Calculated properties

Cs2TeO2F4 (I4/mmm), at 4 GPa / r2SCAN / calculated electronic band gap 3.91 eV
Ag2Mg2Sr (I4/mmm, No. 139), keeping the SrMg2Zn2 lattice / HISS / calculated electronic band gap 0.00 eV
AlCuSTe (Ama2, No. 40) / B1WC / calculated electronic band gap 0.66 eV
Al3In2N7Sc2 (Cm, No. 8), ε_[010] = -2.4%, uniaxial / DD-RSH-CAM / calculated electronic band gap 3.42 eV
Bi4GeSe8Sn (R3m, No. 160) / PBEsol / calculated electronic band gap 0.34 eV
CGaMoTi (P-3m1, No. 164), keeping the MoCrGaC lattice / PBEsol / calculated electronic band gap 0.00 eV
B4CCl6O (R3m, No. 160) / evGW0@PBEsol / calculated electronic band gap 7.32 eV
As2KMg4P (P4/mmm, No. 123), under 2 GPa / HSE06 / calculated electronic band gap 1.65 eV
Au3S3TaTe (R3m, No. 160) / LDA / calculated electronic band gap 0.59 eV
B2BaGa2O7 (Cmcm, No. 63) / r2SCAN-L / calculated electronic band gap 4.39 eV
AgCu4Ir (P3m1, No. 156) / r2SCAN / calculated electronic band gap 0.00 eV
La4Ni3Ru (Pmm2, No. 25), keeping the La4RuAu3 lattice / HSE06 / calculated electronic band gap 0.00 eV